Crystal	System	Method	Longest O–C bond in the adsorbed species [angstrom]	Largest C-C bond length inside the adsorbate [angstrom]	Longest C–F bond in the adsorbed species [angstrom]
Al(hfac)Cl adsorbed on Al/Cu-terminated θ-CuAl2(101)	hfac: hexafluoroacetylacetonate	rev-vdW-DF2	1.45	1.53	1.36